First-principles data

Gd$_{2}$LuH$_{3}$S$_{3}$ [P$\bar{6}$m2, #187] | DFT-r2SCAN | largest atom-resolved magnetic moment 6.82 Bohr magnetons | saturation magnetization 0.00 T | FM stabilisation energy against the most favourable competing order -3 meV per magnetic atom
Cs$_{3}$As$_{2}$Br$_{3}$F$_{6}$ [P321, #150] | r2SCAN+rVV10 | calculated energy gap 3.5 eV
K$_{2}$Tl$_{8}$Se$_{5}$ [C2, #5] | r2SCAN+rVV10 | formation energy -0.6 eV per atom
RbCoGe$_{2}$O$_{6}$ [C2/c, #15] | DFT-HSE06 | calculated energy gap 3.2 eV
KMn$_{2}$O$_{4}$ [P2$_{1}$/m, #11] | r2SCAN+U | magnetization M 0.0 μB/atom
K3Mg4Se4Br3 [Cmc21] | r2SCANh | atomic volume 31 Å3/atom
Rb$_{2}$Co$_{2}$O$_{5}$ [R$\bar{3}$m, #166] | r2SCAN+U | calculated min. direct gap 1.71 eV
FeB$_{2}$O$_{4}$ [C2, #5] | r2SCAN+U | magnetization M 0.0 μB/atom
MnAlSb$_{2}$O$_{6}$ [P$\bar{1}$, #2] | r2SCAN+rVV10 | atomic volume 14 Å3/atom
Ac2NiMnO6 [C2/m] | r2SCAN+U | atomic volume 12 Å3/atom
Rb$_{3}$Pd$_{4}$F$_{12}$ [P4/mmm, #123] | DFT-r2SCAN | formation energy -2.0 eV per atom
Fe$_{8}$Pt [R$\bar{3}$, #148] | DFT-r2SCAN | magnetization M 2.5 μB/atom
CsVO$_{3}$ [Imma, #74] | DFT-HSE06 | calculated energy gap 4.6 eV; vs measured: CsVO3 (Pbcm): optical gap = 3.37 eV (powder, indirect, Tauc plot)
BaPtS [Pnma, #62] | DFT-PBE | atomic volume 28 Å3/atom
KCuBr$_{3}$ [P2$_{1}$/c, #14] | r2SCAN+rVV10 | atomic volume 27 Å3/atom
OsSi$_{4}$As$_{4}$ [P1, #1] | DFT-r2SCAN | atomic volume 19 Å3/atom